First-principles data

MgPtZn in Imma was studied in PBEsol, where its E_form equals -0.6 eV atom⁻¹. Within r2SCAN+D4, Sb22Te3 in R3 is found to have a mass density of 6.45 g/cm^3, an energy above the lowest-energy combination of other phases of 21 meV per atom and a DOS at EF of 0.03 per eV per atom. Within r2SCAN, the (210) surface of ScCo2 in Fd-3m is found to have a surface energy per unit area of 2.2 J/m2. ordered K0.5Na0.5Si in I4_1/acd was studied in r2SCAN, where its electronic part of the relative permittivity at the r²SCAN level equals 7.68. The (011) surface of Co4GeAs3 in Pm (slab: large) was studied in r2SCAN, where its E_ads(H) from r2SCAN equals -0.30 eV, its E_ads(S) from r2SCAN equals -1.02 eV and its r²SCAN adsorption energy difference ΔE_H* − ΔE_S* equals 0.72 eV. K2AsP2 in Fmmm was studied in r2SCAN+rVV10, where its E_form equals -0.5 eV atom⁻¹. Sn4NbO6 in P2_12_12 was studied in r2SCAN, where its shear modulus equals 14 GPa and its elastic modulus equals 37 GPa. Within derived from a search for surface states (r2SCAN), ordered In0.5Al0.5P in I-42d (remark: may differ on a face or cut of like energy) is found to have a surface-to-bulk band gap ratio (semilocal DFT) of 84 %. Within r2SCAN+rVV10, phenacite-type Zn2GeO4 is found to have a shear modulus of 28 GPa and an elastic modulus of 78 GPa. Mg2Sc7InTiTe14Se2 in R3m was studied in HSE06, where its computed band gap Eg equals 0.7 eV. A neutral copper vacancy defect in CuCd3InS5 in C2 was studied in r2SCAN, where its vacancy-induced Δμ_tot equals 0.00 Bohr magnetons. Y3Ir4Pb2 in I4/mmm was studied in r2SCAN, where its E_form equals -0.5 eV atom⁻¹. Within r2SCAN, HfTaMn2Co4Sb4 in I-4 is found to have a mean atomic volume of 17 Å^3/atom. NaAgSc6I12 (11-20) in R-3 was studied in r2SCAN+rVV10, where its CO adsorption energy E_ads from the exchange-correlation functional used in this trial equals -0.81 eV and its internal bond length r of CO(ads) equals 1.128 Å. Within r2SCAN, Zr19N20 in I4/m is found to have a bulk modulus B0 of 251 GPa. Gd2Zr2O7 in Fd-3m was studied in HSE06, where its computed band gap Eg equals 4.7 eV.